MACE-MPA-0 (machine-learned potential) run on LiSbZr₂O₆ (space group C2/m) finished: average volume per atom = 18 Å³ per atom
PBEsol run on Ba2BiTaO6 (space group P4/mmm) finished: ΔEf = -2.5 eV/atom